Bi<sub>4</sub>CdTe<sub>7</sub> (P-3m1, No. 164) by rev-vdW-DF2 (remark: without LO-TO splitting) => top zone-centre optical mode 139 cm⁻¹
Al<sub>2</sub>Zr<sub>5</sub>C<sub>3</sub> (R-3m, No. 166) by SevenNet-l3i5 (machine-learned potential) (remark: without LO-TO splitting) => top zone-centre optical mode 594 cm⁻¹
Si (Ia-3), at 4.5 GPa by PBEsol (remark: without LO-TO splitting) => top zone-centre optical mode 504 cm⁻¹ [measured: Si (Fd-3m) at ambient pressure: highest zone-centre phonon 520 cm⁻¹ (Raman scattering)]
hexagonal close-packed zinc metal, +2% uniaxial strain parallel to [0001] by PET-OMat-S (machine-learned potential) (remark: doubtful: it relaxed to a cell whose proportions differ from the given one's by over 8%; without LO-TO splitting) => top zone-centre optical mode 158 cm⁻¹ [measured: unstrained Zn (hcp, P63/mmc): highest zone-centre phonon 4.57 THz (80 K, Γ3+ mode)]
titanium orthosilicate (Cmmm, No. 65), -0.75% uniaxial strain parallel to [100] by PBE (remark: without LO-TO splitting) => top zone-centre optical mode 832 cm⁻¹
NiFe<sub>3</sub>O<sub>4</sub> (Pmmm, No. 47) by PET-OMat-S (machine-learned potential) (remark: without LO-TO splitting) => top zone-centre optical mode 491 cm⁻¹
Sn<sub>2</sub>Cu<sub>3</sub>Co<sub>3</sub> (Pmm2, No. 25) by MACE-MPA-0 (machine-learned potential) (remark: without LO-TO splitting) => top zone-centre optical mode 213 cm⁻¹
BiCuO<sub>2</sub> (P4mm, No. 99) by PBE (remark: without LO-TO splitting) => top zone-centre optical mode 394 cm⁻¹
SnCs<sub>2</sub>GeCl<sub>6</sub> (P4/m, No. 83) by MACE-MPA-0 (machine-learned potential) (remark: without LO-TO splitting) => top zone-centre optical mode 275 cm⁻¹
titanium(III) nitride, +0.75% isotropic strain within the (001) plane by GFN1-xTB (tight binding) (remark: without LO-TO splitting) => top zone-centre optical mode 302 cm⁻¹
In2PSb (P3m1) by SevenNet-l3i5 (machine-learned potential) (remark: without LO-TO splitting) => top zone-centre optical mode 298 cm⁻¹
In2TeSe (R3m) by vdW-DF-C09 (remark: without LO-TO splitting) => top zone-centre optical mode 212 cm⁻¹